DFT results

## CuPt-ordered In0.5Al0.5P (space group No. 160)
PBE results
c44: 33.38 GPa